Calculated properties

r2SCAN+rVV10 gives Nb3Sb2Te5 (#221) (spin-restricted) a mass density of 8.04 g cm⁻³ and a cohesive energy of the solid of 4.34 eV per atom. DFT (r2SCAN) gives V4W3Al (#229) a mass density of 11.32 g cm⁻³, a decomposition energy ΔE_d (compound minus competing phases) of 27 meV per atom, a cohesive energy of the solid of 5.93 eV per atom and a N(E_F) of 0.35 per eV per atom. DFT (r2SCAN) predicts that HfSi2 (hafnium disilicide) (#70) has a mass density of 8.12 g cm⁻³, a decomposition energy ΔE_d (compound minus competing phases) of 88 meV per atom, a cohesive energy of the solid of 5.72 eV per atom and a N(E_F) of 0.29 per eV per atom. Measurements on HfSi2 (orthorhombic, Cmcm) find a density of 8.03 g/cm³ (theoretical (X-ray) density). r2SCAN+rVV10 gives MgCd24Be7Se32 (#215) a mass density of 5.42 g cm⁻³, a decomposition energy ΔE_d (compound minus competing phases) of 34 meV per atom and a cohesive energy of the solid of 3.06 eV per atom. r2SCAN+rVV10 gives BiInSe3 (#62) a mass density of 6.81 g cm⁻³, a decomposition energy ΔE_d (compound minus competing phases) of -3 meV per atom and a cohesive energy of the solid of 3.22 eV per atom. DFT (r2SCAN) gives BaAlBO4 (Cm) a mass density of 4.19 g cm⁻³, a decomposition energy ΔE_d (compound minus competing phases) of 30 meV per atom and a cohesive energy of the solid of 6.38 eV per atom. r2SCAN+rVV10 predicts that Li2CuSn (F-43m) has a mass density of 5.38 g cm⁻³, a decomposition energy ΔE_d (compound minus competing phases) of -8 meV per atom, a cohesive energy of the solid of 3.04 eV per atom and a N(E_F) of 0.25 per eV per atom. DFT (r2SCAN) gives tetragonal barium carbide (#139) a mass density of 3.86 g cm⁻³, a decomposition energy ΔE_d (compound minus competing phases) of 51 meV per atom and a cohesive energy of the solid of 5.84 eV per atom. When BaC2 (I4/mmm) is measured, the density is 3.895 g/cm³ (tetragonal, X-ray). DFT (r2SCAN) gives Ag8Hg3FeGe4O16 (#44) a mass density of 7.23 g cm⁻³, a decomposition energy ΔE_d (compound minus competing phases) of 90 meV per atom, a cohesive energy of the solid of 3.67 eV per atom and a N(E_F) of 0.15 per eV per atom. DFT (r2SCAN) gives CuHg12Cd11O24 (C2/m) a mass density of 9.14 g cm⁻³, a decomposition energy ΔE_d (compound minus competing phases) of 12 meV per atom and a cohesive energy of the solid of 2.68 eV per atom. DFT (r2SCAN) predicts that BaMg2(AsO4)2 (R-3) has a mass density of 4.55 g cm⁻³, a decomposition energy ΔE_d (compound minus competing phases) of -21 meV per atom and a cohesive energy of the solid of 4.96 eV per atom. DFT (r2SCAN) gives suolunite (Ca2Si2O5(OH)2·H2O) (#43) a mass density of 2.72 g cm⁻³, a decomposition energy ΔE_d (compound minus competing phases) of -1 meV per atom and a cohesive energy of the solid of 5.29 eV per atom. Experimentally, it has a density of 2.683 g/cm³ (suolunite).